Calculated properties

crystal; space group; system; functional; remark; result
Co2Hf3Si4; C2/m; -; MACE-MPA-0 (machine-learned potential); without LO-TO splitting; maximum zone-center phonon frequency (no LO-TO splitting) 438 cm^-1
Sc4BBr3Cl2; P-1; S substituting for Br (site 1 of 2), 1 in 9; MACE-MPA-0 (machine-learned potential); -; substitution energy 0.11 eV
Nb2RhCo2(100) surface; P4/mbm; 10.1 Å film; DFT-HSE06; doubtful: it includes the strain energy of another functional's geometry; surface energy γ 2.94 J/m²
Sr2Pd4Zn3Al; P-4m2; -; DFT-HSE06; -; DOS within ~0.4 eV of E_F 0.303 states/eV per atom
ZrRhCuSi2; I-4m2; -; PET-MAD-S 1.6 (machine-learned potential); -; softest optical mode frequency at q = 0 (negative if unstable) 137.0 cm^-1
BaSrAg2Zn2; P-3m1; neutral missing silver atom, 24-atom cell; r2SCAN+SOC; -; DOS within ~0.4 eV of E_F 0.655 states/eV per atom
TiNb4Mo5(110) surface; P4/mmm; 9.0 Å film; PET-MAD-S 1.6 (machine-learned potential); -; surface energy γ 2.59 J/m²
Sr2PdIn2; C2/m; (001) surface, 11.0 Å film; DFT (LDA); -; electron work function 2.65 eV
Ti2Sn; Cmcm; -; BEEF-vdW; doubtful: it includes the strain energy of another functional's geometry; formation enthalpy -0.28 eV/atom
RbGd2CuS4; Cmcm; bromine incorporated on the sulfur sublattice (next to 2 Cu), 1 in 16; DFT-r2SCAN; doubtful; "net spin magnetisation per cell 56.33 μ_B; maximum site-projected spin moment 7.014 μ_B"
Al4Ni; C2/m; -; DFT-PBEsol; -; calculated bandgap energy 0.00 eV
V8AlGa3; Immm; -; DFT-r2SCAN; -; mean bond length at the Al site for 10-fold coordination 2.706 Å
SnGe3Se3Te; Amm2; -; DFT-r2SCAN; -; calculated bandgap energy 0.48 eV
In2Po5; C2/m; sheet, 1 layer; rVV10; -; cleavage energy E_cl 0.44 J/m²
RuCoNiAl; I-4m2; neutral missing cobalt atom, 32-atom cell; DFT-HSE06; -; "DOS within ~0.4 eV of E_F 0.310 states/eV per atom; degree of spin polarisation around E_F -3.77 %; net spin magnetisation per cell 29.51 μ_B; maximum site-projected spin moment 2.221 μ_B"
VNiGe(010) surface; Pnma; 7.2 Å film; DFT-PBEsol; -; electron work function 4.61 eV
Ba2LaRhO6; Fm-3m; (110) surface, 12.0 Å film; DFT-PBEsol; -; electron work function 3.96 eV
BaLaCuS3; Pnma; Zn substituting for Cu, 1 in 8; r2SCAN+SOC; doubtful: it includes the strain energy of another functional's geometry; substitution energy 0.39 eV
Mg4YPt2(001) surface; P4_2/mnm; 11.1 Å film; DFT-PBEsol; doubtful; DOS within ~0.2 eV of E_F 0.529 states/eV per atom
ZrTa5Nb4(101) surface; P4/mmm; 9.7 Å film; DFT (LDA); -; calculated bandgap energy 0.00 eV
Ba2Au6AgZn; C2/m; (010) surface, 13.8 Å film; HSE12s; doubtful: it includes the strain energy of another functional's geometry; surface energy γ 0.56 J/m²
MoCo3Al2; P4/mmm; -; EAM (force field); doubtful: it relaxed to a cell whose proportions differ from the given one's by over 8%; V/N 13.8 Å³ per atom
KPdH; Cmcm; -; DFT-HSE06; -; formation enthalpy -0.36 eV/atom
Sc4AsSb2Bi; P2/m; neutral missing antimony atom (site 2 of 2), 32-atom cell, from the pure elements; r2SCAN+SOC; doubtful: it includes the strain energy of another functional's geometry; E_f 3.20 eV
Na3LiBe4Sb4; I4mm; -; DFT-r2SCAN; -; m_e* 0.32 m_e
Ti5GeSi2; Fmmm; neutral nitrogen interstitial, 32-atom cell, from the pure elements; TM; doubtful: it includes the strain energy of another functional's geometry; E_f -1.12 eV
RuRh2(001) surface; I4/mmm; 17.0 Å film; MS-PBEl; -; electron work function 4.72 eV
TiTaPt2Al4; Pmm2; -; DFT-r2SCAN; -; DOS within ~0.4 eV of E_F 0.586 states/eV per atom
Sc2NbZn; P4/mmm; -; SevenNet-l3i5 (machine-learned potential); -; V/N 20.0 Å³ per atom
Ru2B3; P6_3/mmc; nitrogen incorporated on the boron sublattice (6-fold site), 1 in 24; DFT-r2SCAN; -; "a-axis lattice constant 2.920 Å; cell parameter along the c axis 12.68 Å; mean dopant–neighbour distance over the 6 closest atoms 2.162 Å; relative change in mean atomic volume 0.082 %"
Mg2ZnS2Se; Cmc21; -; r2SCAN+D4; -; harmonic average of the effective mass of holes over crystal directions 0.665 m_e
Ta5W2(0001) surface; R-3m; 13.0 Å film; DFT-PBEsol; -; calculated bandgap energy 0.00 eV